According to r2SCAN + T-matrix and Boltzmann transport, a vacancy on P's site in zinc-blende InP [F-43m] (charge +1, no free-carrier scattering) (remark: this method missed its lab check on dopants that give free carriers; the defect's scattering is probably a little low; rough, as it's largely extrapolated to long waves; a lower structure may have been missed; this charge state may not be the stable one) has a lattice thermal conductivity κ_L (300 K, 1e21 defects/cm³) of 4.95 W/m·K.
According to r2SCAN+rVV10, the band of the N-H stretch of hydrogen-bonded NH2 bonded to two Si (the lower in wavenumber of 2 such; one mode per cell) at the reacting site before the step N-MoF5* + N2H4 → N-MoF4(NHNH2)* + HF (earlier: MoF6 binds at N-H and loses F as HF; one surface proton had also moved) on β-Si3N4(0001) with NH2 and NH coverages of 6.0 and 6.0 nm⁻² (in-plane cell area of 1.5 nm²) (remark: such values missed their lab check in r2SCAN+rVV10) has a harmonic frequency ω of 2935 cm^-1 and a harmonic wavenumber ν̃ of the deuterated analogue (D instead of H) of 2145 cm^-1.
At the r2SCAN+rVV10 level, a free-standing (100) film of 5 cation layers cut from cubic (Fm-3m) HfO2 (bare, held to its symmetry) (remark: the same calculation in HSE06 missed its lab check; keeps its phase only while its symmetry is held; the k-mesh can miss a band edge) shows an ionisation energy I from bulk E_v (mean of top and bottom faces) of 8.06 eV.
At the PBEsol on HSE06 geometries level, Al on Si's site next to Al on Si's site in alpha-quartz SiO2 [P3221] (charge -1, spin 1/2, about C1 symmetry, nucleus: O with 2 Al at 1.81 to 1.82 Å, with the most spin) shows an isotropic ¹⁷O hyperfine constant A_iso of -23.0 MHz, an A_dip(¹⁷O) (A∥ = A_iso + 2A_dip) of -100 MHz, a ¹⁷O C_Q of -11.2 MHz and a spin-up minus spin-down electron count in the atom's Voronoi cell of 0.686 electrons.
At the r2SCAN-D4//PBE0-D3(BJ) level, the gas-phase reaction Ru(C6H6)(tmm) → Ru(tmm) + C6H6 (tmm: trimethylenemethane) (remark: not checked against measurements) shows a molar enthalpy of reaction at 298 K of 297.1 kJ mol⁻¹.
According to r2SCAN ΔSCF on r2SCAN+rVV10 geometries, a surface Ni atom (bonded to 6 Si, and to Zn of the adsorbate; 1.4 Å below the adsorbate-free surface's top heavy atom) beside reacted ZnEt2 (split into C2H5Zn (on Ni and Si) and C2H5 (on Si)) on clean NiSi(010) (Pnma setting, b the shortest axis) (surface concentration Γ = 0.44 nm⁻²) (remark: its lab check passed, but had no case like this; the thin slab distorts; the surface is metastable, as it has a lower form; its calibration, in a metal, may not carry over; other products may be lower) has a binding energy of the Ni 2p3/2 photoemission line (zero at the Fermi level, calibrated using one measured line) of 853.44 eV.
According to RPBE at r2SCAN's lattice, the Ca(Al)-C(Al) associate in corundum (alumina) (charge 0, C1 symmetry, local vibrational mode: the 2nd highest of 3) (remark: its lab check passed, but had no case like this) has a harmonic frequency ω of 1330 cm^-1.
At the PW6B95-D3(BJ) on a saddle from the learned potential OrbMol-v2 level, the gas-phase oxidative addition Ir(EtCp) + H2 → IrH2(EtCp) (remark: not checked against measurements; DFT didn't confirm this saddle; strong spin-orbit coupling is left out) shows a transition-state electronic energy relative to the separated reactants (triplet path) of 0.0 kJ/mol.
According to B3LYP-D4/C-PCM, the first intermediate in the aqueous cleavage of the Ga-P bond of Ga(OH)2(H2O)-PH2 (a cluster model of GaP) by HF (3 further explicit waters, etchant at 1 mol/L, a path on which the metal first binds the new group; at this point: with the bond whole and a new group other than water on the metal) has an internuclear distance of the scissile Ga–P bond to the leaving group of 2.327 angstrom, a d(Ga–F) of the new bond of 1.840 angstrom and a ∠(new ligand–central atom–leaving group) of 116 °.
According to HSE06, an O vacancy near the interface of amorphous Al2O3 on amorphous InGaZn4O7 (3.9 Å into the amorphous Al2O3 from interface 2, at a site bonded to 4 Al) (remark: one site in one model; one charge is only metastable; a nearby site is lower; a lower state of another sort isn't counted; a lower structure may be missing; this method missed its lab check) has a Fermi level above the amorphous InGaZn4O7 VBM at which charge states +2 and +1 have equal formation energy of 4.19 eV, an E_c − E(+2/+1), amorphous InGaZn4O7 of -1.72 eV, a Fermi level above the amorphous Al2O3 VBM at which charge states +2 and +1 have equal formation energy of 4.07 eV, an E_c − E(+2/+1), amorphous Al2O3 of 1.36 eV, a Fermi level above the amorphous InGaZn4O7 VBM at which charge states +2 and 0 have equal formation energy of 3.86 eV and an E_c − E(+2/0), amorphous InGaZn4O7 of -1.39 eV.
According to PBE0-D3(BJ)//ωB97X-D3(BJ), gaseous TiClBr3 (name: tribromochlorotitanium) (remark: not checked against measurements) has an adiabatic ionization potential of 10.24 eV, a vertical electron affinity of 2.45 eV, an adiabatic electron affinity EA_ad of 2.94 eV and an E(neutral) − E(anion) at the anion's equilibrium geometry of 3.28 eV.
According to r2SCAN+rVV10, the etch step (*Cl)2(*OH)3InCl → the surface without it + InCl3(g) (InCl3 leaving; once the site has reacted with 3 HCl) on clean amorphous InGaZnO4 surface (surface area of 1.16 nm² per cell) (remark: one patch of a glass that a learned potential made) has a ZPE correction to ΔE_r to the separated products of -0.04 eV.
According to HSE06, a regular O atom near the interface of amorphous HfO2 on amorphous In2O3 (1.3 Å into the amorphous In2O3 from interface 1, total charge +1, reaction: O-H → H on another O, sought towards the channel's middle) (remark: one path at one site in one model; not checked against measurements) has an activation barrier in the forward direction of 0.11 eV, an activation energy of the reverse reaction of 0.54 eV and a total-energy change from initial to final state of -0.43 eV.
According to PBE0-D3(BJ)//ωB97X-D3(BJ), the gas-phase dissociative electron attachment e⁻ + GaMe2Ph → GaMePh + CH3⁻ (remark: not checked against measurements) has a thermochemical threshold at 0 K of 3.25 eV.
At the DD-RSH-CAM level, a Fe(Sc) center in monoclinic ScAl7N8 [Cm] (ordered alloy) (remark: this method missed its lab check on levels) shows a zero-phonon transition energy for hole capture by the q = -1 defect of 4.39 eV, a reorganisation energy λ for hole capture by a centre of charge -1 of 0.79 eV, an average phonon energy for hole capture in charge state -1 of 88 meV, a Huang–Rhys factor S (lower bound, hole capture, q = -1) of 9.1, a classical barrier height E_b for nonradiative h⁺ capture at q = -1 of 4.08 eV and a vertical emission energy for radiative hole capture by the -1 state of 3.60 eV.
At the r²SCAN level, a Si dangling bond (backed by two Ge and one O) near the interface of HfO2/SiO2 on Si0.75Ge0.25(001) strained to Si (0.4 Å into the Si0.75Ge0.25 from interface 4, the lower (001) face of Si0.75Ge0.25 against SiO2, total charge 0, reaction: Si-H → bare Si + H on a nearby anion) (remark: one path at one site in one model; the end is hardly a minimum; the products have a lower arrangement; the same calculation in HSE06 missed its lab check) shows an activation energy of the reverse reaction of 0.01 eV and a total-energy change from initial to final state of 2.59 eV.